Calculated properties

1. β-ZrF₄(100) with one added ZrF₄ unit, reaction Zr* + 4 F* + 4 HCOOH(g) → Zr(HCOO)4(g) + 4 HF(g) at the added Zr atom (originally bonded to 6 F), 1.54 nm² surface cell: RPBE//r²SCAN+rVV10 (remark: r2SCAN+rVV10 missed its lab check on which materials etch) overall reaction energy per atom removed 1.64 eV
2. CuCl₂(001), reaction Cu* + 2 Cl* + 2 Hacnac(g) → Cu vacancy + Cu(acnac)2(g) + 2 HCl(g) (acnac = 4-iminopent-2-en-2-olate) at a top Cu atom (originally bonded to 4 Cl), 1.67 nm² surface cell: r²SCAN+rVV10 (remark: this method missed its lab check on which materials etch; a lower magnetic state may exist) overall reaction energy per atom removed 3.01 eV
3. MnCl₂(101̄4), reaction Mn* + 2 Cl* + 2 CF3COOH(g) → Mn vacancy + Mn(CF3COO)2(g) + 2 HCl(g) at a top Mn atom (originally bonded to 5 Cl), 1.58 nm² surface cell: RPBE//r²SCAN+rVV10 (remark: r2SCAN+rVV10 missed its lab check on which materials etch) overall reaction energy per atom removed 1.64 eV
4. fluorine-terminated m-HfO₂(1̄11) with a F surface density of 18.3 nm⁻², reaction Hf* + 4 F* + CH3SH(g) → Hf vacancy + HfF3(SCH3)(g) + HF(g) at a top Hf atom (originally bonded to 6 F; already out on the surface, 6.3 Å from its lattice site), on a reconstructed surface, cell area 1.31 nm²: r²SCAN+rVV10 (remark: this method missed its lab check on which materials etch; the surface has many rebuilt forms, and lower ones may exist; the surface is metastable, as it has a lower form) overall reaction energy per atom removed 3.51 eV
5. GaF3(01-12) with one added GaF3 unit, reaction Ga* + 3 F* + Zn(C2H5)2(g) → GaF2(C2H5)(g) + ZnF(C2H5)(g) at the added Ga atom (originally bonded to 6 F), 2.01 nm² cell: rev-vdW-DF2//r²SCAN+rVV10 (remark: r2SCAN+rVV10 missed its lab check on which materials etch) overall reaction energy per atom removed 1.38 eV
6. CdF₂(111), reaction Cd* + 2 F* + HNMe2(g) → Cd vacancy + CdF(NMe2)(g) + HF(g) at a top Cd atom (originally bonded to 7 F), 1.50 nm² surface cell: HSE06-D3(BJ)//r²SCAN+rVV10 (remark: r2SCAN+rVV10 missed its lab check on which materials etch) overall reaction energy per atom removed 4.76 eV
7. bulk SnF4 in I4/mmm, etch reaction SnF4(s) + 2 NMe3(g) → SnF4(NMe3)2(g): ωB97M-V//r²SCAN+rVV10 (remark: only r2SCAN+rVV10 has a lab check's verdict) overall reaction energy per atom removed -0.97 eV
8. fluorinated β-Ga₂O₃(010) with 11.6×10¹⁴ F/cm², reaction Ga* + 3 F* + 3 Hacnac(g) → Ga vacancy + Ga(acnac)3(g) + 3 HF(g) (acnac = 4-iminopent-2-en-2-olate) at a top Ga atom (originally bonded to 3 F and 2 O), 1.37 nm² surface cell: rev-vdW-DF2//r²SCAN+rVV10 (remark: r2SCAN+rVV10 missed its lab check on which materials etch; the surface is metastable, as it has a lower form) overall reaction energy per atom removed 3.47 eV